PW6B95-D3(BJ)//ωB97X-D3(BJ) run on product complex of the gas-phase protolysis Co(EtCp)2 + CH3OH → Co(CH3O)(EtCp) + EtCpH, doublet; EtCpH: 1-ethylcyclopentadiene (remark: not checked against measurements) finished: enthalpy at 298 K relative to the separated reactants = 59.4 kJ/mol
ωB97M-V//ωB97X-D3(BJ) run on exit-channel complex of the protolysis Rh(CH2CHCH2)3(g) + CH3CH2OH(g) → Rh(CH2CHCH2)2(CH3CH2O)(g) + CH3CHCH2(g), total electron spin 0 (remark: not checked against measurements) finished: enthalpy at 298 K relative to the separated reactants = -9.7 kJ/mol